Calculated properties

wurtzite AlN (P63mc), +1% uniaxial strain along [0001] by GGA-PBEsol -> avg. transverse strain εT -0.199 %
SnCuAg (I4/mmm), -1.2% uniaxial strain along [110] by GGA-PBE -> avg. transverse strain εT 0.393 %